First-principles data

Ge4Ta3Zr2 (space group No. 14) was studied in DFT-r2SCAN, where its bulk modulus equals 174 GPa. Within DFT-r2SCAN, O5SiW (space group No. 15) is found to have a bulk modulus of 84 GPa. Ge2K2O6Zn (space group No. 20) was studied in DFT-r2SCAN, where its bulk modulus equals 49 GPa. CuGaLaPt2 (space group No. 119) was studied in DFT-r2SCAN, where its bulk modulus equals 126 GPa. ErMgPd (space group No. 189) was studied in DFT-r2SCAN, where its bulk modulus equals 80 GPa. MoPdPt (space group Imm2) was studied in DFT-r2SCAN, where its bulk modulus equals 268 GPa. Within DFT-r2SCAN, Co3Cr2Ir3 (space group No. 6) is found to have a bulk modulus of 213 GPa. Within r2SCAN+rVV10, Ag2BaSiTe4 (space group No. 23) is found to have a bulk modulus of 32 GPa. Within DFT-r2SCAN, Sr5Zr3F22 (space group P21212) is found to have a bulk modulus of 79 GPa. Within DFT-r2SCAN, Ca2PdCuP2 (space group P-6m2) is found to have a bulk modulus of 84 GPa. Within DFT-r2SCAN, Ni3Au2Zn4 (space group C2/m) is found to have a bulk modulus of 159 GPa. In8PdSc2 (space group No. 123) was studied in DFT-r2SCAN, where its bulk modulus equals 71 GPa.